Simulation summary

Compound & Space group & Case & Method & Remark & Formation energy E$_f$ [eV] \\
\hline
NiAs-type TiSe & P63/mmc & neutral Se vacancy, Se-rich & r²SCAN & Another defect let the crystal relax to a form that is 12 meV per atom lower, so the crystal is unstable at 0 K, and these numbers are for the undistorted form & 4.43 \\
3R delafossite CuYO$_2$ & - & neutral Y monovacancy, Y-rich limit & r²SCAN & - & 11.22 \\
wurtzite-stannite HgCu$_2$SiSe$_4$ & - & neutral Se monovacancy, Wyckoff 2a, (x, y, z) = (0, 0.65, 0.41), Se-rich chemical potentials & r²SCAN & ends as Hg on Se's site beside a vacancy of Hg & 1.83 \\
GaAuCa & Pnma, No. 62 & neutral Ga monovacancy, Ga-rich limit & r²SCAN & - & 1.27 \\
Pd$_5$La & P6/mmm, No. 191 & neutral Pd monovacancy, Wyckoff 2c, x = 1/3, y = 2/3, z = 0, Pd-rich growth & r²SCAN & - & 0.95 \\
Ruddlesden-Popper MnSr$_2$O$_4$ & - & neutral Sr monovacancy, Sr-rich limit & r²SCAN+U & - & 9.53 \\
Zn$_2$Dy & Imma, No. 74 & neutral Dy monovacancy, Dy-rich limit & r²SCAN & - & 3.05 \\
Ni$_2$GeSi & P2$_1$/m, No. 11 & neutral Ge monovacancy, Ge-rich limit & r²SCAN & - & 1.35 \\
hexagonal cobalt(II) sulfide & - & neutral S monovacancy, S-rich limit & r²SCAN & - & 1.73 \\
Mn3ZnC & Pm-3m & neutral Zn vacancy, Zn-rich & r²SCAN & - & 2.75 \\
ZrSr$_6$O$_8$ & Fm$\bar{3}$m, No. 225 & neutral O monovacancy, lattice site 24e, (x, y, z) = (0.21, 0, 0), at the O-rich chemical potential & r²SCAN & - & 6.82 \\
Zn$_2$Ba$_3$As$_4$ & C2/m, No. 12 & neutral As monovacancy, As-rich chemical potentials, position 4i, (x, y, z) = (0.49, 0, 0.32) & r²SCAN+rVV10 & - & 1.67 \\